First-principles data

## Ba$_3$Au$_8$Sn$_3$ (space group #12)
r2SCAN results
ΔE$_f$: -0.60 eV/atom

## RbInUCl$_6$ (space group #163)
r2SCAN+U results
ΔE$_f$: -1.90 eV/atom

## Sn$_2$P$_5$O$_{15}$ (space group #7)
r2SCAN results
ΔE$_f$: -2.10 eV/atom

## Er$_5$Au$_2$Sb (space group #140)
r2SCAN results
ΔE$_f$: -0.89 eV/atom

## YMgIrPd (space group #216)
r2SCAN results
ΔE$_f$: -0.71 eV/atom

## Tl$_2$HfI$_2$Cl$_4$ (space group #12)
r2SCAN+rVV10 results
ΔE$_f$: -1.53 eV/atom

## BaSrIn$_2$ (space group #225)
r2SCAN results
ΔE$_f$: -0.53 eV/atom

## Li$_4$CoFeO$_6$ (space group #1)
r2SCAN+U results
ΔE$_f$: -1.76 eV/atom

## Sc$_2$CoRu (space group #123)
r2SCAN results
ΔE$_f$: -0.44 eV/atom

## MnCoSb (space group #225)
r2SCAN results
ΔE$_f$: -0.19 eV/atom

## C$_{11}$H$_{14}$O$_3$ (space group #1)
r2SCAN+rVV10 results
ΔE$_f$: -0.25 eV/atom

## LaTaNbGe$_2$ (space group #119)
r2SCAN results
ΔE$_f$: -0.64 eV/atom

## RbKCaF$_4$ (space group #107)
r2SCAN results
ΔE$_f$: -3.46 eV/atom

## TiIrO4 (space group Cmmm)
r2SCAN results
ΔE$_f$: -2.07 eV/atom

## Yb$_2$RhOsO$_6$ (space group #12)
r2SCAN results
ΔE$_f$: -2.10 eV/atom

## Sr$_3$Nb$_2$VO$_9$ (space group #164)
r2SCAN+U results
ΔE$_f$: -3.20 eV/atom